| crystal | space group | case | theory | remark | result |
|---|---|---|---|---|---|
| Mn2FeGa | Fm-3m | (110) surface, 4.1 Å film | HSE12 | - | DOS within ~0.2 eV of EF 0.189 states/eV per atom; spin polarization near the Fermi level 89.06 %; highest spin magnetic moment among all atomic sites 4.005 μB |
| SrSnS2F | P4/nmm, no. 129 | (100) surface, 5.8 Å thin film | DFT (PBEsol) | - | DOS within ~0.2 eV of EF 0.360 states/eV per atom |
| BaPt2Zn2 | I4/mmm | (100) surface, 8.6 Å film | HSE06 hybrid DFT | - | DOS within ~0.2 eV of EF 0.349 states/eV per atom |
| Hf2CrN3 | Immm, no. 71 | (001) surface, 4.6 Å thin film | r2SCAN meta-GGA | doubtful | DOS within ~0.2 eV of EF 0.331 states/eV per atom; spin polarization near the Fermi level 60.30 % |
| IrIn5 | I4/mcm, no. 140 | (100) surface, 3.5 Å thin film | BEEF-vdW | - | DOS within ~0.2 eV of EF 0.514 states/eV per atom |
| MgTiCuIn | - | (110) film, about 11 Å thick, with Ga for the outermost In | DFT (PBEsol) | - | DOS within ~0.2 eV of EF 0.771 states/eV per atom; spin polarization near the Fermi level 8.23 %; highest spin magnetic moment among all atomic sites 0.525 μB |
| YZrZn2 | - | (110) thin film, roughly 7 angstroms thick, using the ordered phase's crystallographic axes, outermost yttrium atoms replaced by lanthanum | WC | - | DOS within ~0.2 eV of EF 1.130 states/eV per atom |
| Cr2NbMoN4 | P3m1 | (11-20) surface, 7.0 Å film | r2SCAN meta-GGA | - | DOS within ~0.2 eV of EF 0.624 states/eV per atom |
| Sc2Sb | P4/nmm, no. 129 | (101) surface, 11.0 Å thin film | r²SCAN+SOC | - | DOS within ~0.2 eV of EF 1.267 states/eV per atom |
| Hf2MoPd | Fm-3m, no. 225 | (110) surface, 6.9 Å thin film | r2SCAN meta-GGA | - | DOS within ~0.2 eV of EF 0.844 states/eV per atom |
| Mg4RhNi | I422 | - | r²SCAN+rVV10 | doubtful | DOS within ~0.2 eV of EF 0.464 states/eV per atom |
| Rh2AgZn3 | Cmmm, no. 65 | (010) surface, 6.3 Å thin film | vdW-DF3-opt1 | - | DOS within ~0.2 eV of EF 0.352 states/eV per atom |
| Ti2Ru | Cmcm, no. 63 | - | HSE06 hybrid DFT | - | DOS within ~0.2 eV of EF 0.572 states/eV per atom |
| In3Se2S2 | C2/m | (110) surface, 3.7 Å film | DFT (PBEsol) | - | DOS within ~0.2 eV of EF 0.650 states/eV per atom |
| Mn2Ge | - | (10-10) thin film, thickness: approx. 14 Å | BEEF-vdW | - | DOS within ~0.2 eV of EF 0.948 states/eV per atom; spin polarization near the Fermi level -18.38 %; highest spin magnetic moment among all atomic sites 3.499 μB |
| Ta2Se | P4/nmm, no. 129 | nanosheet, N = 3 layers | r²SCAN+D3(BJ)+SOC | - | DOS within ~0.2 eV of EF 0.591 states/eV per atom |
| CuSn4 | P4/nbm, no. 125 | (100) surface, 6.3 Å thin film | HSE06 hybrid DFT | doubtful | DOS within ~0.2 eV of EF 0.298 states/eV per atom |
| Sc3Ru2Pt | P4/mmm, no. 123 | (101) surface, 12.2 Å thin film | r²SCAN+SOC | - | DOS within ~0.2 eV of EF 0.460 states/eV per atom |
| La8PtAu2 | - | (110) thin film, roughly 10 angstroms thick, using the ordered phase's crystallographic axes, outermost lanthanum atoms replaced by lutetium | HSE06 hybrid DFT | - | DOS within ~0.2 eV of EF 0.925 states/eV per atom |
| Co2Ni2InSb | P-6m2, no. 187 | (11-20) surface, 6.4 Å thin film | HSE06 hybrid DFT | not the ground state | DOS within ~0.2 eV of EF 0.186 states/eV per atom; spin polarization near the Fermi level 6.92 %; highest spin magnetic moment among all atomic sites 2.070 μB |
| CaAgGe2 | P2_1/m, no. 11 | (010) surface, 6.4 Å thin film | vdW-DF2 | - | DOS within ~0.2 eV of EF 0.352 states/eV per atom |
| Mn2FePdNi2 | P4mm, no. 99 | (110) surface, 3.9 Å thin film | r²SCAN+rVV10 | - | DOS within ~0.2 eV of EF 0.642 states/eV per atom; highest spin magnetic moment among all atomic sites 4.228 μB |
| La2Ni3Si2 | C2/m, no. 12 | (001) surface, 17.8 Å thin film | HSE06 hybrid DFT | - | DOS within ~0.2 eV of EF 0.510 states/eV per atom |
| NbMo2 | I4/mmm | (001) surface, 9.5 Å film | DFT (PBEsol) | - | DOS within ~0.2 eV of EF 1.641 states/eV per atom |
| perovskite RbCuF3 | I4/mcm, no. 140 | (100) surface, 8.8 Å thin film | r2SCAN meta-GGA | - | DOS within ~0.2 eV of EF 0.249 states/eV per atom |
| Nb3VTe8 | R-3m, no. 166 | nanosheet, N = 2 layers | HSE06+D3(BJ) | not the ground state | DOS within ~0.2 eV of EF 0.219 states/eV per atom; spin polarization near the Fermi level -4.52 %; highest spin magnetic moment among all atomic sites 2.405 μB |
| Ni3AgAl4 | R3m, no. 160 | - | DFT (PBEsol) | - | DOS within ~0.2 eV of EF 0.859 states/eV per atom; spin polarization near the Fermi level -48.63 %; highest spin magnetic moment among all atomic sites 0.624 μB |
| UCuGe | P-6m2, no. 187 | (11-20) surface, 6.1 Å thin film | HSE06 hybrid DFT | - | DOS within ~0.2 eV of EF 0.324 states/eV per atom; spin polarization near the Fermi level -2.11 %; highest spin magnetic moment among all atomic sites 2.614 μB |
| BaMgAg | P4/nmm, no. 129 | (100) surface, 11.7 Å thin film | vdW-DF-cx | doubtful | DOS within ~0.2 eV of EF 0.773 states/eV per atom |
| Hf3N | R-3c, no. 167 | (11-20) surface, 11.0 Å thin film | DFT-LDA | - | DOS within ~0.2 eV of EF 0.821 states/eV per atom |
| ScPt2Zn | P6_3/mmc, no. 194 | - | MS-B86bl | - | DOS within ~0.2 eV of EF 0.393 states/eV per atom |
| Hf3Si | I4/mmm, no. 139 | - | SCAN+rVV10 | - | DOS within ~0.2 eV of EF 0.701 states/eV per atom; mean Fermi velocity ⟨vF⟩ 3.748 10⁵ m/s |